[SevenNet-0 (machine-learned potential)] CoNa2KF6 in Fm-3m (remark: doubtful: the cell and its end members may not have kept one structure): mixing energy relative to K3CoF6 and Na3CoF6 in the Fm-3m structure = 110.0 meV/atom